Relaxed structures from a DFT study of interstitial O near the interface of monoclinic HfO2(001) on amorphous SiO2

They can include metastable forms and reference structures, such as a clean host or a free molecule. Learned potentials proposed many of the starting structures, and made any amorphous part.

A periodic cell (Hf50O179Si39, charge -1, net moment 1 μB), relaxed in HSE06:
268
Lattice="11.4649 0 0 0.1224 11.5557 0 0 0 26.6217" pbc="T T T"
O 10.51 1.843 0.14
O 0.533 4.095 0.088
O 2.893 8.655 0.133
O 7.951 8.832 0.123
O 3.469 11.339 0.113
O 1.189 6.75 0.241
O 6.195 4.161 0.328
O 2.802 2.315 0.537
O 9.644 5.32 0.537
O 0.604 9.327 0.55
O 7.475 0.261 0.668
Hf 5.706 11.416 0.713
O 5.458 7.022 0.819
Hf 3.546 6.794 1.014
Hf 10.012 9.032 1.006
Hf 0.803 2.254 1.254
Hf 7.783 4.502 1.285
Hf 9.144 0.806 1.45
Hf 4.761 3.206 1.413
Hf 0.149 5.607 1.62
Hf 2.434 10.123 1.589
Hf 6.839 8.001 1.711
O 1.218 0.337 1.799
O 8.336 2.701 1.84
O 3.644 4.902 1.779
O 5.876 9.743 1.909
O 10.645 7.369 2.025
O 5.504 1.467 2.385
O 10.153 10.709 2.426
O 7.775 6.184 2.495
O 0.939 3.798 2.569
O 3.317 8.384 2.604
O 8.638 8.691 2.742
O 10.848 1.773 2.762
O 6.329 4.039 2.847
O 1.728 6.297 2.822
O 3.893 10.989 2.8
O 8.191 0.592 3.34
O 3.588 2.875 3.255
O 10.373 5.15 3.272
O 1.282 9.768 3.297
O 5.935 7.613 3.535
Hf 0.242 0.029 3.68
Hf 7.182 2.325 3.73
Hf 2.662 4.638 3.719
Hf 9.522 6.997 3.747
Hf 4.872 9.377 3.782
Hf 4.012 1.076 4.066
Hf 8.688 10.317 4.138
Hf 10.893 3.376 4.198
Hf 6.356 5.707 4.214
Hf 1.808 7.959 4.164
O 1.972 0.822 4.418
O 8.889 3.105 4.51
O 4.356 5.431 4.488
O 6.68 10.077 4.475
O 11.262 7.595 4.575
O 5.911 1.339 5.073
O 1.35 3.675 5.116
O 8.261 5.956 5.149
O 10.579 10.582 5.065
O 3.686 8.284 5.189
O 11.185 1.491 5.338
O 6.638 3.805 5.399
O 2.108 6.12 5.419
O 8.988 8.412 5.389
O 4.41 10.756 5.37
O 3.64 2.064 5.925
O 1.403 9.004 5.935
O 10.546 4.363 6.034
O 8.32 11.249 5.99
O 6 6.602 6.082
Hf 1.634 1.769 6.291
Hf 6.313 10.99 6.342
Hf 8.511 4.062 6.395
Hf 3.971 6.395 6.402
Hf 10.888 8.675 6.358
Hf 9.932 0.449 6.737
Hf 5.373 2.771 6.764
Hf 0.822 5.134 6.808
Hf 7.74 7.373 6.828
Hf 3.144 9.693 6.781
O 2.17 11.482 7.05
O 8.883 2.179 7.054
O 4.396 4.554 7.134
O 6.726 9.136 7.104
O 11.351 6.915 7.235
O 6.257 1.065 7.715
O 1.696 3.393 7.713
O 10.932 10.305 7.661
O 8.625 5.677 7.798
O 4.043 7.995 7.79
O 0.134 1.348 7.919
O 7.038 3.658 7.998
O 2.504 5.967 8.036
O 4.817 10.554 7.956
O 9.392 8.227 8.058
O 2.053 9.347 8.531
O 8.956 0.137 8.608
O 4.32 2.464 8.564
O 11.36 4.872 8.686
O 6.709 7.077 8.697
Hf 1.109 11.156 8.889
Hf 7.981 1.883 8.984
Hf 3.374 4.254 8.983
Hf 5.701 8.843 8.967
Hf 10.298 6.585 9.101
Hf 4.738 0.632 9.345
Hf 0.266 2.966 9.32
O 9.641 3.085 9.383
Hf 7.128 5.233 9.438
Hf 9.432 9.837 9.428
Hf 2.533 7.599 9.492
O 2.731 0.285 9.689
O 7.423 9.604 9.707
O 5.112 4.962 9.845
O 0.566 7.222 9.967
O 11.319 10.199 10.238
O 6.629 0.852 10.303
O 2.095 3.233 10.309
O 8.98 5.533 10.438
O 4.472 7.761 10.421
O 0.476 1.119 10.463
O 7.29 3.397 10.543
O 5.168 10.245 10.537
O 2.852 5.647 10.632
O 9.235 1.713 10.838
O 9.769 8.001 10.777
O 4.374 1.641 11.111
O 2.173 8.874 11.136
O 11.286 3.815 11.257
O 9.034 10.74 11.273
Hf 9.235 3.726 11.499
O 6.736 6.1 11.528
Hf 2.329 1.199 11.554
Hf 4.745 5.939 11.64
Hf 7.095 10.454 11.639
Hf 10.566 0.245 11.771
Hf 6.218 2.204 11.843
Hf 0.192 8.367 11.778
Hf 1.591 4.596 12.02
Hf 3.922 9.463 11.957
O 7.438 8.69 12.332
Hf 8.437 7.027 12.37
O 3.136 11.157 12.356
O 5.085 3.85 12.545
O 1.493 6.893 12.567
O 2.576 2.893 12.835
O 11.206 10.063 12.781
O 0.777 0.589 12.979
O 7.213 0.657 12.954
O 7.832 2.992 13.006
O 4.044 7.665 13.024
O 9.395 5.007 13.051
O 5.521 10.476 13.121
O 3.301 5.355 13.233
O 10.514 7.153 13.22
O 9.768 1.285 13.335
Si 4.027 3.091 13.548
O 4.806 1.59 13.642
O 0.492 4.817 13.627
Si 2.742 6.842 13.591
Si 8.292 1.627 13.78
Si 10.619 5.633 13.929
O 1.631 9.496 14.118
Si 0.666 10.925 14.11
Si 5.033 0.025 14.249
O 8.024 6.881 14.346
O 3.915 10.942 15.006
O 3.867 3.515 15.057
O 2.352 7.226 15.113
O 10.759 10.771 15.055
O 1.39 0.152 15.372
O 8.048 1.763 15.385
O 6.067 0.226 15.465
O 10.453 5.404 15.531
Si 1.621 8.629 15.5
O 8.958 8.928 15.707
Si 8.137 7.528 15.796
O 11.551 8.448 15.942
Si 10.381 9.588 16.052
Si 2.759 11.045 16.107
Si 6.773 1.381 16.324
O 6.672 7.804 16.406
Si 4.473 3.562 16.534
O 5.844 2.696 16.58
O 2.418 9.517 16.595
O 4.666 5.13 16.845
O 8.826 6.631 16.992
Si 10.163 5.739 17.081
O 3.183 0.327 17.368
O 3.334 2.971 17.506
O 10.326 10.14 17.561
O 11.409 6.559 17.711
O 4.468 7.695 17.651
O 7.121 0.751 17.774
Si 5.982 8.288 17.763
Si 4.066 6.15 17.95
O 6.22 9.873 17.868
O 2.48 6.002 18.094
O 9.993 4.503 18.165
Si 2.926 1.623 18.28
O 1.377 1.65 18.704
Si 6.975 11.013 18.73
Si 1.08 6.313 18.818
Si 10.029 10.47 19.09
O 6.552 7.674 19.168
O 4.801 5.704 19.32
O 8.422 10.565 19.322
O 10.65 0.288 19.478
O 3.907 1.557 19.547
Si 10.642 4.275 19.662
O 0.595 5.061 19.719
O 1.252 7.62 19.73
Si 0.289 1.387 19.869
O 5.943 11.304 19.942
O 10.684 9.314 20.026
O 10.915 2.744 20.052
Si 6.029 6.438 20.059
O 7.259 5.436 20.296
O 1.77 10.05 20.489
Si 4.753 0.737 20.634
Si 0.672 8.849 20.568
O 9.693 4.836 20.85
O 1.115 0.932 21.208
O 5.698 1.77 21.427
Si 8.241 4.998 21.5
O 5.424 6.856 21.513
O 3.748 11.525 21.542
Si 2.152 11.19 21.589
O 5.162 4.233 22.02
O 7.671 3.577 22.096
O 0.528 8.431 22.128
Si 6.165 3.002 22.333
Si 5.008 5.738 22.605
O 8.252 6.177 22.639
O 1.706 10.582 23.044
O 3.529 5.875 23.174
Si 0.743 9.316 23.458
O 6.02 2.433 23.852
O 6.002 5.865 23.873
Si 7.408 6.618 23.969
O 10.779 9.811 23.997
O 7.145 8.183 24.251
O 10.149 0.704 24.364
O 1.737 4.641 24.41
O 11.232 2.994 24.456
O 8.29 10.426 24.525
O 3.523 1.445 24.613
Si 3.232 5.178 24.615
O 1.351 8.413 24.644
O 10.753 5.522 24.784
Si 9.815 10.774 24.838
Si 4.813 2.427 24.906
O 4.181 3.901 24.946
Si 0.347 4.361 25.101
Si 11.104 1.619 25.245
O 8.191 6.039 25.263
Si 7.289 9.415 25.315
O 1.141 1.09 25.704
O 5.963 10.203 25.742
O 3.454 6.206 25.777
Si 9.709 6.231 25.788
Si 2.776 1.109 26.012
O 10.161 7.736 26.033
Si 1.395 8.232 26.24
O 5.235 1.837 26.374
O 9.982 10.774 26.451

A periodic cell (Hf50O179Si39, charge -1, net moment 1 μB), relaxed in HSE06:
268
Lattice="11.4649 0 0 0.1224 11.5557 0 0 0 26.6217" pbc="T T T"
O 10.509 1.846 0.127
O 0.532 4.097 0.075
O 2.891 8.656 0.121
O 7.949 8.834 0.111
O 3.468 11.341 0.1
O 1.186 6.752 0.228
O 6.194 4.163 0.315
O 2.801 2.317 0.525
O 9.644 5.323 0.525
O 0.603 9.33 0.537
O 7.474 0.263 0.656
Hf 5.705 11.418 0.7
O 5.456 7.024 0.807
Hf 3.543 6.796 1.001
Hf 10.011 9.034 0.993
Hf 0.802 2.256 1.241
Hf 7.782 4.504 1.271
Hf 9.142 0.809 1.437
Hf 4.761 3.208 1.4
Hf 0.148 5.609 1.607
Hf 2.432 10.125 1.576
Hf 6.837 8.004 1.698
O 1.217 0.339 1.786
O 8.334 2.703 1.827
O 3.643 4.904 1.766
O 5.875 9.745 1.896
O 10.644 7.372 2.013
O 5.503 1.469 2.372
O 10.152 10.712 2.414
O 7.774 6.186 2.483
O 0.938 3.801 2.557
O 3.316 8.387 2.591
O 10.846 1.776 2.749
O 8.637 8.694 2.729
O 6.327 4.041 2.834
O 1.728 6.3 2.808
O 3.892 10.992 2.787
O 3.587 2.877 3.242
O 8.19 0.595 3.327
O 10.372 5.152 3.26
O 1.28 9.77 3.285
O 5.933 7.616 3.523
Hf 0.241 0.031 3.667
Hf 7.18 2.328 3.718
Hf 2.661 4.641 3.706
Hf 9.521 7 3.734
Hf 4.871 9.38 3.769
Hf 4.011 1.078 4.053
Hf 8.687 10.319 4.125
Hf 10.892 3.378 4.185
Hf 6.355 5.709 4.201
Hf 1.807 7.961 4.151
O 1.971 0.824 4.406
O 8.888 3.107 4.497
O 4.355 5.434 4.475
O 6.679 10.08 4.462
O 11.261 7.597 4.562
O 5.909 1.342 5.06
O 1.349 3.677 5.104
O 8.26 5.959 5.137
O 10.578 10.585 5.052
O 3.684 8.286 5.176
O 11.184 1.493 5.326
O 6.637 3.807 5.386
O 2.107 6.123 5.406
O 8.987 8.414 5.376
O 4.409 10.759 5.357
O 3.639 2.066 5.913
O 1.402 9.007 5.922
O 10.545 4.365 6.022
O 8.319 11.251 5.977
O 5.999 6.604 6.069
Hf 1.633 1.771 6.278
Hf 10.887 8.677 6.345
Hf 6.311 10.992 6.329
Hf 8.51 4.065 6.383
Hf 3.97 6.397 6.389
Hf 9.931 0.452 6.724
Hf 5.372 2.773 6.752
Hf 0.821 5.137 6.796
Hf 7.739 7.375 6.815
Hf 3.143 9.695 6.768
O 8.881 2.182 7.042
O 2.169 11.484 7.037
O 4.395 4.556 7.122
O 6.725 9.138 7.09
O 11.35 6.918 7.222
O 10.931 10.307 7.649
O 6.256 1.067 7.702
O 1.695 3.395 7.7
O 8.624 5.679 7.786
O 4.041 7.997 7.778
O 0.133 1.35 7.906
O 4.817 10.556 7.943
O 7.037 3.66 7.986
O 2.503 5.97 8.023
O 9.39 8.23 8.045
O 2.052 9.349 8.518
O 8.955 0.139 8.595
O 4.318 2.466 8.551
O 11.358 4.875 8.673
O 6.708 7.079 8.684
Hf 1.108 11.159 8.876
Hf 7.98 1.886 8.972
Hf 3.373 4.256 8.97
Hf 5.7 8.845 8.954
Hf 10.297 6.588 9.089
Hf 4.737 0.634 9.332
Hf 0.265 2.968 9.308
O 9.64 3.087 9.37
Hf 7.127 5.235 9.425
Hf 9.431 9.839 9.415
Hf 2.532 7.602 9.479
O 2.73 0.286 9.677
O 7.422 9.606 9.694
O 5.111 4.963 9.832
O 0.565 7.225 9.954
O 11.319 10.201 10.225
O 6.628 0.854 10.29
O 2.094 3.235 10.297
O 0.475 1.121 10.45
O 8.978 5.536 10.426
O 4.471 7.763 10.408
O 7.289 3.399 10.53
O 5.166 10.247 10.524
O 2.851 5.649 10.619
O 9.233 1.716 10.825
O 9.768 8.003 10.764
O 4.373 1.643 11.099
O 2.172 8.877 11.123
O 11.285 3.818 11.245
O 9.033 10.743 11.259
Hf 2.328 1.201 11.542
Hf 9.234 3.728 11.486
O 6.735 6.102 11.516
Hf 4.743 5.941 11.627
Hf 7.094 10.456 11.626
Hf 10.565 0.247 11.758
Hf 6.217 2.206 11.831
Hf 0.19 8.369 11.765
Hf 3.921 9.466 11.944
Hf 1.59 4.599 12.008
O 7.438 8.692 12.319
O 3.136 11.161 12.345
Hf 8.436 7.03 12.357
O 5.084 3.851 12.534
O 1.492 6.896 12.555
O 2.575 2.895 12.823
O 11.205 10.066 12.769
O 7.212 0.659 12.941
O 0.777 0.591 12.964
O 7.832 2.994 12.993
O 9.394 5.009 13.038
O 4.044 7.668 13.012
O 5.521 10.478 13.108
O 3.3 5.359 13.22
O 10.513 7.155 13.206
O 9.767 1.285 13.323
Si 4.026 3.091 13.536
O 4.803 1.59 13.631
O 0.491 4.82 13.615
Si 2.741 6.846 13.578
Si 8.292 1.628 13.767
Si 10.617 5.635 13.916
O 1.63 9.498 14.105
Si 0.667 10.928 14.096
Si 5.032 0.025 14.237
O 8.024 6.883 14.333
O 3.867 3.519 15.044
O 10.762 10.776 15.044
O 3.919 10.934 14.997
O 2.35 7.228 15.101
O 1.395 0.156 15.354
O 8.048 1.765 15.372
O 6.067 0.228 15.451
O 10.45 5.405 15.518
Si 1.619 8.63 15.487
O 8.955 8.934 15.689
Si 8.137 7.533 15.782
O 11.547 8.448 15.926
Si 10.379 9.59 16.037
Si 2.759 11.046 16.093
Si 6.773 1.382 16.311
O 6.672 7.806 16.393
Si 4.473 3.564 16.521
O 5.843 2.697 16.567
O 2.411 9.52 16.584
O 4.667 5.132 16.834
O 8.83 6.64 16.979
Si 10.163 5.743 17.068
O 3.184 0.329 17.353
O 3.333 2.973 17.492
O 10.324 10.139 17.547
O 4.468 7.697 17.639
O 11.412 6.561 17.696
O 7.121 0.752 17.761
Si 5.982 8.29 17.75
Si 4.067 6.152 17.938
O 6.218 9.875 17.856
O 2.481 6.003 18.083
O 9.991 4.509 18.153
Si 2.925 1.624 18.266
O 1.376 1.651 18.689
Si 6.975 11.015 18.718
Si 1.081 6.314 18.805
Si 10.028 10.471 19.076
O 6.552 7.676 19.155
O 4.802 5.706 19.308
O 8.421 10.566 19.309
O 10.65 0.29 19.463
O 3.906 1.558 19.533
Si 10.641 4.278 19.649
O 0.594 5.063 19.706
O 1.252 7.622 19.718
Si 0.288 1.389 19.854
O 5.943 11.307 19.93
O 10.914 2.746 20.036
Si 6.029 6.441 20.047
O 10.683 9.316 20.013
O 7.26 5.438 20.284
O 1.769 10.053 20.476
Si 4.752 0.739 20.621
Si 0.671 8.851 20.555
O 9.694 4.837 20.839
O 1.113 0.935 21.194
O 5.696 1.773 21.415
Si 8.241 5 21.488
O 5.425 6.858 21.501
O 3.746 11.527 21.529
Si 2.151 11.193 21.576
O 5.162 4.236 22.008
O 7.67 3.579 22.084
O 0.527 8.433 22.115
Si 6.164 3.004 22.321
Si 5.008 5.74 22.593
O 8.252 6.178 22.627
O 1.704 10.585 23.03
O 3.529 5.877 23.162
Si 0.741 9.319 23.445
O 6.019 2.435 23.839
O 6.001 5.868 23.861
Si 7.408 6.62 23.957
O 10.777 9.813 23.983
O 7.144 8.185 24.238
O 10.147 0.707 24.352
O 11.23 2.997 24.443
O 1.736 4.643 24.396
O 8.288 10.428 24.513
O 3.522 1.447 24.6
Si 3.231 5.18 24.602
O 1.349 8.416 24.631
O 10.752 5.525 24.771
Si 9.814 10.776 24.825
Si 4.812 2.429 24.894
O 4.18 3.903 24.933
Si 0.346 4.363 25.088
Si 11.102 1.621 25.232
O 8.19 6.042 25.252
Si 7.288 9.417 25.302
O 1.14 1.092 25.692
O 5.962 10.205 25.729
O 3.452 6.207 25.765
Si 9.709 6.234 25.775
Si 2.775 1.111 25.999
O 10.161 7.739 26.02
Si 1.393 8.234 26.227
O 5.234 1.839 26.361
O 9.98 10.776 26.438

A periodic cell (Hf50O179Si39, charge -2), relaxed in HSE06:
268
Lattice="11.4649 0 0 0.1224 11.5557 0 0 0 26.6217" pbc="T T T"
O 10.528 1.822 0.132
O 0.539 4.078 0.078
O 2.916 8.63 0.134
O 7.968 8.805 0.103
O 3.494 11.325 0.092
O 1.188 6.735 0.216
O 6.247 4.143 0.313
O 2.832 2.303 0.517
O 9.658 5.32 0.499
O 0.629 9.318 0.547
O 7.506 0.24 0.666
Hf 5.734 11.406 0.713
O 5.47 7.003 0.832
Hf 3.557 6.776 1.044
Hf 10.034 9.02 1
Hf 0.829 2.244 1.244
Hf 7.824 4.486 1.285
Hf 4.808 3.188 1.395
Hf 9.171 0.794 1.455
Hf 0.174 5.596 1.608
Hf 2.469 10.116 1.584
Hf 6.864 7.982 1.707
O 1.25 0.33 1.779
O 8.377 2.688 1.837
O 3.686 4.87 1.762
O 5.909 9.729 1.89
O 10.664 7.354 2.002
O 5.542 1.45 2.357
O 10.185 10.697 2.412
O 0.974 3.791 2.548
O 7.809 6.171 2.484
O 3.355 8.384 2.596
O 10.879 1.767 2.743
O 8.666 8.683 2.731
O 6.365 4.022 2.837
O 1.787 6.294 2.768
O 3.935 10.985 2.781
O 3.637 2.864 3.241
O 8.237 0.59 3.35
O 10.41 5.143 3.26
O 1.317 9.767 3.28
O 5.982 7.612 3.535
Hf 0.274 0.026 3.671
Hf 7.227 2.326 3.744
Hf 2.705 4.626 3.698
Hf 9.553 6.992 3.746
Hf 4.915 9.375 3.778
Hf 4.052 1.069 4.066
Hf 1.845 7.955 4.149
Hf 8.717 10.304 4.145
Hf 10.927 3.365 4.194
Hf 6.405 5.691 4.214
O 2.009 0.821 4.389
O 4.397 5.435 4.45
O 8.928 3.111 4.503
O 11.299 7.595 4.545
O 6.713 10.087 4.46
O 5.956 1.335 5.066
O 1.389 3.672 5.08
O 8.307 5.952 5.135
O 10.619 10.579 5.054
O 3.722 8.285 5.163
O 11.215 1.481 5.303
O 6.687 3.801 5.397
O 2.145 6.122 5.366
O 9.027 8.412 5.376
O 4.449 10.757 5.358
O 3.683 2.044 5.918
O 1.44 9.002 5.906
O 10.592 4.329 6.046
O 8.361 11.195 6.013
O 6.038 6.589 6.067
Hf 1.667 1.776 6.268
Hf 10.924 8.687 6.347
Hf 8.56 4.036 6.433
Hf 4.01 6.389 6.373
Hf 6.345 10.993 6.359
Hf 9.972 0.438 6.739
Hf 5.427 2.759 6.779
Hf 0.866 5.158 6.782
Hf 7.769 7.378 6.823
Hf 3.182 9.693 6.763
O 8.866 2.118 7.011
O 2.2 11.484 7.017
O 4.413 4.534 7.079
O 6.742 9.136 7.087
O 11.373 6.93 7.196
O 6.293 1.044 7.726
O 1.712 3.399 7.663
O 4.073 7.997 7.745
O 10.976 10.289 7.663
O 0.16 1.352 7.845
O 8.646 5.688 7.768
O 7.067 3.644 7.994
O 2.541 5.976 7.963
O 4.838 10.554 7.963
O 9.413 8.228 8.066
O 2.082 9.358 8.492
O 4.368 2.472 8.57
O 9.071 0.156 8.674
O 11.497 4.966 8.684
O 6.745 7.102 8.671
Hf 3.397 4.256 8.945
Hf 1.161 11.176 8.853
Hf 8.109 1.913 9.04
Hf 5.706 8.85 8.967
Hf 10.348 6.604 9.11
Hf 0.211 3.007 9.24
O 9.641 3.237 9.199
Hf 4.781 0.646 9.371
Hf 7.178 5.25 9.406
Hf 2.543 7.591 9.443
Hf 9.433 9.798 9.472
O 2.766 0.331 9.65
O 5.159 4.994 9.748
O 7.418 9.63 9.709
O 0.562 7.309 9.967
O 6.682 0.887 10.336
O 0.503 1.144 10.325
O 2.102 3.243 10.258
O 4.474 7.788 10.348
O 11.348 10.24 10.286
O 9.024 5.596 10.406
O 2.899 5.645 10.531
O 7.338 3.444 10.568
O 5.163 10.256 10.585
O 9.787 8.057 10.831
O 9.261 1.712 11.021
O 2.192 8.857 11.042
O 4.414 1.615 11.15
O 11.296 3.82 11.174
O 9.019 10.681 11.3
Hf 9.28 3.722 11.43
O 6.78 6.173 11.444
Hf 2.289 1.264 11.533
Hf 10.55 0.292 11.556
Hf 4.781 5.98 11.556
Hf 7.066 10.462 11.67
Hf 6.272 2.228 11.871
Hf 1.594 4.601 11.943
Hf 0.311 8.437 11.88
Hf 3.849 9.489 11.983
Hf 8.459 7.062 12.326
O 2.886 11.127 12.26
O 5.196 3.995 12.423
O 1.503 6.692 12.375
O 7.378 8.713 12.383
O 2.651 2.951 12.794
O 0.558 0.906 12.883
O 4.109 7.59 12.906
O 11.225 10.21 12.946
O 7.217 0.587 13.007
O 9.387 5.066 12.974
O 8.026 2.876 13.052
O 3.333 5.326 13.153
O 10.584 7.176 13.248
O 5.309 10.635 13.188
Si 4.058 3.425 13.47
Si 2.706 6.907 13.483
O 9.815 0.919 13.613
O 4.99 1.89 13.608
O 0.463 4.737 13.567
O 1.904 8.729 13.556
Si 8.318 1.487 13.842
Si 10.637 5.622 13.87
Si 11.32 11.45 14.105
Si 4.902 0.319 14.197
O 7.993 6.877 14.31
O 3.407 0.285 14.761
O 3.966 3.71 15.025
O 2.407 7.006 15.112
Si 1.753 8.517 15.169
O 10.257 10.743 15.212
O 0.908 0.05 15.256
O 7.978 1.663 15.425
O 5.827 0.277 15.525
O 10.456 5.384 15.477
O 0.259 8.581 15.739
Si 8.072 7.335 15.826
Si 2.484 11.228 15.791
O 2.652 9.618 15.934
O 9.079 8.584 16.003
Si 10.406 9.46 16.131
Si 6.67 1.376 16.345
O 6.623 7.754 16.407
Si 4.453 3.59 16.531
O 5.832 2.743 16.625
O 8.582 6.229 16.937
O 4.615 5.115 17.011
Si 10.056 5.592 17.018
O 2.691 0.269 17.248
O 3.266 2.881 17.365
O 4.367 7.729 17.605
O 11.177 6.574 17.689
Si 5.898 8.281 17.726
O 10.552 9.912 17.679
O 7.033 0.74 17.787
O 6.161 9.865 17.833
O 2.318 6.071 18.008
Si 3.915 6.207 17.967
O 10.025 4.323 18.074
Si 2.797 1.573 18.167
Si 0.913 6.345 18.743
Si 6.953 10.974 18.705
O 1.333 1.813 18.781
Si 10.055 10.443 19.098
O 6.429 7.694 19.159
O 8.435 10.525 19.197
O 3.907 1.328 19.301
O 10.631 0.316 19.392
O 4.545 5.864 19.422
Si 10.581 4.235 19.618
O 0.501 5.077 19.665
O 1.086 7.651 19.655
Si 0.237 1.408 19.89
O 5.989 11.244 19.985
Si 5.879 6.49 20.074
O 10.845 2.743 20.154
O 7.082 5.435 20.238
O 10.621 9.409 20.216
Si 4.723 0.694 20.526
O 1.759 10.018 20.474
Si 0.626 8.85 20.596
O 9.556 4.869 20.698
O 1.056 0.889 21.207
O 5.565 1.853 21.26
Si 8.125 5.005 21.396
O 3.716 11.542 21.478
O 5.393 6.912 21.569
Si 2.133 11.17 21.564
O 7.591 3.57 21.99
O 5.098 4.274 22.016
O 0.583 8.376 22.143
Si 6.08 3.009 22.241
O 8.185 6.171 22.546
Si 4.982 5.769 22.638
O 1.727 10.56 23.026
O 3.511 5.907 23.221
Si 0.773 9.291 23.458
O 5.971 2.372 23.736
O 6.002 5.86 23.886
Si 7.413 6.615 23.923
O 10.802 9.789 23.972
O 7.153 8.177 24.222
O 10.172 0.68 24.349
O 11.22 2.981 24.45
O 1.768 4.566 24.412
O 8.316 10.403 24.508
O 3.522 1.429 24.59
Si 3.244 5.148 24.637
O 1.388 8.408 24.647
O 10.805 5.526 24.76
Si 9.841 10.749 24.824
Si 4.824 2.396 24.862
O 4.226 3.884 24.915
Si 0.362 4.338 25.093
Si 11.115 1.601 25.237
O 8.246 6.032 25.176
Si 7.308 9.399 25.301
O 1.158 1.081 25.688
O 5.989 10.197 25.726
O 3.455 6.154 25.815
Si 9.743 6.234 25.752
Si 2.792 1.095 25.999
O 10.184 7.739 26.005
Si 1.417 8.219 26.243
O 5.274 1.821 26.326
O 10.009 10.751 26.433
